DFT (PBEsol) gives a (100)-oriented surface of Ge1 N1 Sc3 [#127] (12.2 Å slab) a surface energy of 1.5 J/m².

TM predicts that I2 P1 Sb1 Sr4 [#10] has a formation energy of -1.5 eV per atom.

DFT-LDA gives a (010)-oriented surface of ordered In0.8Al0.2N [#8] (6.9 Å slab) an ionization potential of 5.5 eV.

hybrid DFT (HSE06) gives aluminum substituting for magnesium (site 1 of 5) in ordered Mg0.625Zn0.375O [#156] (1/15 substitution) a calculated widest gap near the Fermi level of 2.978 eV and a calculated gap between filled and empty levels of 0.000 eV.

PET-MAD-S 1.6 (machine-learned potential) predicts that a (11-20)-oriented surface of Ag1 Al6 [#166] (5.7 Å slab) has a surface energy of 1.0 J/m².

hybrid DFT (HSE06) predicts that a (100)-oriented surface of Cu1 Ga2 Sc2 [#127] (12.9 Å slab) (remark: doubtful: it includes the strain energy of another functional's geometry) has a surface energy of 1.6 J/m².

r²SCAN+D3(BJ) gives a (010)-oriented surface of Cu1 La1 O3 [#57] (19.0 Å slab) a surface energy of 1.2 J/m².

vdW-DF-C09 gives Au1 C2 Si1 Ta4 [#187] a density of states within about 0.4 eV of the Fermi level of 0.426 states/eV per atom.

hybrid DFT (HSE06) gives zinc substituting for indium (next to 4 Po) in Ag1 At1 In2 Po3 [#1] (1/8 substitution) a calculated widest gap near the Fermi level of 0.331 eV and a calculated gap between filled and empty levels of 0.000 eV.

MS1 gives Co2 Fe1 Hf6 N6 [#69] a density of states within about 0.4 eV of the Fermi level of 0.150 states/eV per atom, a spin polarisation near the Fermi level of 66.56 % and a largest spin moment on one atom of 0.859 μB.

rSCAN predicts that a (001)-oriented surface of AlP (aluminum monophosphide) [#136] (15.6 Å slab) has an electron affinity of 3.8 eV.

DFT (PBEsol) predicts that Al3 As5 Ga3 P1 [#146] has a hole mass (harmonic mean over directions) of 0.203 m_e and a median energy of the optical transitions of 3.974 eV.